DFT results

AgSiTe2 [P-1, triclinic]
functional: r2SCAN+rVV10
volume per atom: 31.2 Å3/atom

Ni(BF4)F2 [P-1]
functional: r2SCAN+U
volume per atom: 11.7 Å3/atom

ScMnMgO4 [Cm, monoclinic]
functional: r2SCAN+U
volume per atom: 11.3 Å3/atom

BiSn2InCs4 [C2/c, monoclinic]
functional: DFT (r2SCAN)
volume per atom: 47.8 Å3/atom

Al(C2N3)(CN2) [Pmma]
functional: r2SCAN+rVV10
volume per atom: 17.7 Å3/atom

SnGaSbSe5 [P2_1/m, monoclinic]
functional: r2SCAN+rVV10
volume per atom: 26.6 Å3/atom

HgCuF7 [C2/c, monoclinic]
functional: DFT (r2SCAN)
volume per atom: 15.7 Å3/atom

Fe2BiLaO6 [Pmn2_1, orthorhombic]
functional: DFT (r2SCAN)
volume per atom: 12.2 Å3/atom

SiAs2S5 [P-1, triclinic]
functional: r2SCAN+rVV10
volume per atom: 23.9 Å3/atom

Nb12CrO10 [P4/mmm, tetragonal]
functional: DFT (r2SCAN)
volume per atom: 12.9 Å3/atom

Sb2SiS5 [P21/c]
functional: r2SCAN+rVV10
volume per atom: 26.9 Å3/atom

Te2S [P2_1, monoclinic]
functional: r2SCAN+rVV10
volume per atom: 30.6 Å3/atom

InMgSiN3 [Pna2_1, orthorhombic]
functional: DFT (r2SCAN)
volume per atom: 12.1 Å3/atom

Bi2Au4S [I4/mmm, tetragonal]
functional: r2SCAN+rVV10
volume per atom: 22.7 Å3/atom

W2ScN5 [R32, rhombohedral]
functional: DFT (r2SCAN)
volume per atom: 16.2 Å3/atom

HfMg4N4 [C2/m, monoclinic]
functional: DFT (r2SCAN)
volume per atom: 12.2 Å3/atom